With hybrid DFT (HSE06), we obtain for CdZn2S2Se in I-4m2 (+2% uniaxial strain along [100]) a calculated band gap of 2.44 eV.